First-principles data

* AgNi3In (C2/m): TM calculated energy band gap 0.00 eV
* Y3PdIn2Al3 (P31m), neutral B_{i}, 27-atom cell, chemical potentials of the pure elements: PET-OMat-S (machine-learned potential) defect formation energy 1.37 eV
* Sr2Bi3 (Pnna), (001)-oriented surface, thickness t = 9.9 Å: DFT-HSE06 electronic density of states near the Fermi level (within about 0.2 eV) 0.379 states/eV per atom
* CdCuSi2P4 (I-4): DFT-r2SCAN average volume per atom 19.4 Å³/atom
* ScZn2 (P63/mmc), (10-10) surface, 13.5 Å film: DFT-r2SCAN E_vac − EF 3.44 eV
* ScPd2Cu (I4/mmm), (100)-oriented surface, thickness t = 4.0 Å: HSEsol (remark: doubtful: it includes the strain energy of another functional's geometry) specific surface energy 1.80 J/m2
* LuH2Br, neutral Va_{Lu} in a sheet, calculated in a cell of 32 atoms: DFT-r2SCAN (remark: doubtful) E_vac − EF 6.81 eV
* Al6P5As (C2): DFT-HSE06 K0 88 GPa